Crystal & Symmetry & Case & Functional & Remark & Net moment [μB per atom] \\
\hline
CrSnO2 & P6_3/mmc & -0.75% biaxial strain in the (11-20) plane & r2SCAN+rVV10 & - & 0.7 \\
D022 VPd3 & I4/mmm & +1.5% shear strain between [100] and [001] & GGA-PBEsol & - & 0.1 \\
VRuFe4 & F-43m & - & r²SCAN & doubtful & 1.6 \\
VMoS2Se2 & P-6m2 & - & rSCAN & - & 0.2 \\
CoZrF6 & R-3 & - & LDA & - & 0.4 \\
Rb2V2Br3Cl3 & Pm & - & PBEsol+SOC & not the ground state & 0.6 \\
CoTe & P6_3/mmc & on the lattice of CrTe & optB86b-vdW & - & 0.6 \\
CdMn2NAs & Cmcm & - & optB88-vdW & - & 0.0 \\